Simulation summary

We ran HSE06 hybrid DFT on potassium hexafluoroprotactinate(V) (KPaF6) [P-31c] and found that its calculated least direct gap is 7.02 eV.

We ran HSE06 hybrid DFT on K4ZnAs2 [R-3m] and found that its calculated least direct gap is 1.49 eV.

We ran HSE06 hybrid DFT on TlCr2SbO6 [R-3] and found that its calculated least direct gap is 4.53 eV.

When Ag2S4O13 [P1] is calculated with HSE06 hybrid DFT, the calculated least direct gap is 5.07 eV.